Simulation summary

r2SCAN+U gives W3Mo2F15 (R-3m, No. 166) a ρ of 4.88 g/cc and an energy relative to competing phases of 10 meV/atom.
r2SCAN+rVV10 gives ScAl3C2O2 (P3m1, No. 156) a ρ of 3.29 g/cc, an energy relative to competing phases of 118 meV/atom and an E_coh of 6.22 eV/atom.
r2SCAN meta-GGA predicts that GaAlV2O8 (C2) has a ρ of 2.36 g/cc and an E_coh of 5.76 eV/atom.
r2SCAN+rVV10 predicts that Th2Se3S (P2_1/m, No. 11) has a ρ of 8.28 g/cc and an E_coh of 6.12 eV/atom.
r2SCAN meta-GGA predicts that Na3CuFe2O6 (C2) has a ρ of 4.48 g/cc, an energy relative to competing phases of 48 meV/atom and an E_coh of 4.33 eV/atom.
r2SCAN meta-GGA predicts that Si5TeO12 (C2, No. 5) has a ρ of 3.03 g/cc, an energy relative to competing phases of 88 meV/atom and an E_coh of 5.92 eV/atom.
r2SCAN meta-GGA predicts that MgPt4Zn3 (P4/mmm, No. 123) has a ρ of 14.40 g/cc, an energy relative to competing phases of -9 meV/atom, an E_coh of 4.32 eV/atom and an electronic density of states at the Fermi level N(E_F) of 0.22 per eV per atom.
DFT (PBE) predicts that Na2PtSb2 (Cmcm, No. 63) (nonmagnetic calculation) has a ρ of 5.98 g/cc, an E_coh of 3.01 eV/atom and an electronic density of states at the Fermi level N(E_F) of 0.41 per eV per atom.
r2SCAN+rVV10 predicts that Be6As3P (P42/nmc) has a ρ of 3.59 g/cc and an E_coh of 3.81 eV/atom.
rev-vdW-DF2 gives LuOBr (Pmmn) a ρ of 6.57 g/cc and an energy relative to competing phases of 44 meV/atom.
r2SCAN+rVV10 predicts that Dy3AlC (Pm-3m) has a ρ of 7.62 g/cc and an electronic density of states at the Fermi level N(E_F) of 0.115 per eV per atom.
r2SCAN+rVV10 predicts that RbNaLu2Se4 (R-3m) has a ρ of 6.08 g/cc, an energy relative to competing phases of 2 meV/atom and an E_coh of 4.69 eV/atom.